Task: estimate the vdW-DF-cx result for hexagonal La2PdAgGe2 in P-6m2 (remark: doubtful: it includes the strain energy of another functional's geometry).
Answer: ΔEf -0.80 eV per atom